Simulation summary

crystal & symmetry & functional & bulk modulus [GPa] \\
\hline
AlGe$_2$Si$_2$As & Imm2, No. 44 & DFT (r2SCAN) & 80 \\